{"compound": "monoclinic C6H10N8S2", "space_group": "C2/c, #15", "method": "r2SCAN+rVV10", "shortest C–H bond length [Å]": 1.09, "smallest nitrogen–nitrogen separation d_min [Å]": 1.29, "shortest C–N bond length [Å]": 1.33, "shortest C–S bond length [Å]": 1.73}
{"compound": "Ag2NiCr2Se6", "space_group": "C2/m", "method": "DFT (r2SCAN)", "shortest Ni–Se bond length [Å]": 2.40, "shortest Cr–Se bond length [Å]": 2.52, "shortest Ag–Se bond length [Å]": 2.77}